Crystal & Symmetry & Case & Method & Remark & Result \\
\hline
B1 PbSe & - & Pb$_\text{Se}$ & r2SCAN+rVV10 with HSE06 band edges & further charges may be stable & unpaired electrons (charge +4) 0.00; unpaired electrons (charge 0) 2; unpaired electrons (charge -1) 1; unpaired electrons (charge -2) 0.00 \\
Rb2PtCl6 & Fm-3m & interstitial Pt & r2SCAN+rVV10 with HSE06 band edges & further charges may be stable & unpaired electrons (charge +4) 0.00; unpaired electrons (charge +2) 0.00; unpaired electrons (charge +1) 1; unpaired electrons (charge 0) 0.00; unpaired electrons (charge -1) 1; unpaired electrons (charge -2) 0.00 \\
trigonal BaGeTeO$_6$ & P312, #149 & N$_\text{O}$ & r2SCAN with HSE06 band edges & - & unpaired electrons (charge +1) 2; unpaired electrons (charge 0) 1; unpaired electrons (charge -1) 0.00 \\
tetragonal BeMgSe$_2$ & I$\bar{4}$2d, #122 & Li$_\text{Mg}$ & r2SCAN with HSE06 band edges & further charges may be stable & unpaired electrons (charge 0) 1; unpaired electrons (charge -1) 0.00 \\
monoclinic Sb$_2$S$_3$O$_{12}$ & P2$_1$/c, #14 & Co$_\text{Sb}$, reduced coordinates (0.35, 0.06, 0.78), position 4e & r2SCAN with HSE06 band edges & further charges may be stable & unpaired electrons (charge +1) 5; unpaired electrons (charge 0) 4; unpaired electrons (charge -1) 3 \\
Be2TeSe & I-42d & F on Te's site & r2SCAN with HSE06 band edges & - & unpaired electrons (charge +1) 0.00; unpaired electrons (charge 0) 1; unpaired electrons (charge -1) 0.00 \\
orthorhombic AgVO$_3$·H$_2$O & Pnma, #62 & Vac$_\text{O}$, Wyckoff position 4c at (0.45, 0.25, 0.84) & r2SCAN+rVV10 with HSE06 band edges & - & unpaired electrons (charge +2) 0.00; unpaired electrons (charge +1) 1; unpaired electrons (charge 0) 0.00; unpaired electrons (charge -1) 1; unpaired electrons (charge -2) 0.00 \\
Mg3TeO6 & R3 & Cl on O's site, site 9b at 0.05 0.37 0.28 & r2SCAN with HSE06 band edges & - & unpaired electrons (charge +1) 0.00; unpaired electrons (charge 0) 1; unpaired electrons (charge -1) 0.00 \\
SrMgF4 & Cmc21 & S on F's site, site 4a at 0 0.08 0.57 & r2SCAN with HSE06 band edges & further charges may be stable & unpaired electrons (charge +3) 0.00; unpaired electrons (charge +1) 0.00; unpaired electrons (charge 0) 1; unpaired electrons (charge -1) 0.00 \\
orthorhombic BaP$_{10}$ & Cmc2$_1$, #36 & V$_\text{Ba}$ & r2SCAN with HSE06 band edges & further charges may be stable & unpaired electrons (charge 0) 2; unpaired electrons (charge -1) 1; unpaired electrons (charge -2) 0.00 \\
monoclinic Ga$_2$Ca$_3$P$_4$ & C2/c, #15 & V$_\text{P}$, 8f site, fractional coordinates 0.15, 0.09, 0.94 & r2SCAN with HSE06 band edges & further charges may be stable & unpaired electrons (charge +1) 0.00; unpaired electrons (charge 0) 1; unpaired electrons (charge -1) 0.00; unpaired electrons (charge -3) 0.00 \\
monoclinic Zn$_2$HgTe$_3$ & Cc, #9 & Zn$_\text{i}$ & r2SCAN+rVV10 with HSE06 band edges & further charges may be stable & unpaired electrons (charge +2) 0.00; unpaired electrons (charge +1) 1; unpaired electrons (charge 0) 0.00 \\
shcherbinaite (V$_2$O$_5$) & - & Co$_\text{V}$ & r2SCAN+rVV10 with HSE06 band edges & further charges may be stable & unpaired electrons (charge +4) 2; unpaired electrons (charge +3) 1; unpaired electrons (charge +2) 4; unpaired electrons (charge 0) 2; unpaired electrons (charge -1) 5 \\
monoclinic Al$_4$SrO$_7$ & C2/c, #15 & Mg$_\text{Al}$, 8f site, fractional coordinates 0.12, 0.44, 0.77 & r2SCAN with HSE06 band edges & - & unpaired electrons (charge 0) 1; unpaired electrons (charge -1) 0.00 \\
diamond cubic Si & Fd-3m & interstitial Si & r2SCAN with HSE06 band edges & further charges may be stable & unpaired electrons (charge +2) 0.00; unpaired electrons (charge 0) 0.00; unpaired electrons (charge -1) 1 \\
γ-Si$_3$N$_4$ & Fd$\bar{3}$m, #227 & Cr$_\text{Si}$, 8a position with (x, y, z) = (0.12, 0.12, 0.12) & r2SCAN with HSE06 band edges & - & unpaired electrons (charge +2) 0.00; unpaired electrons (charge +1) 1; unpaired electrons (charge 0) 2; unpaired electrons (charge -1) 3; unpaired electrons (charge -2) 4 \\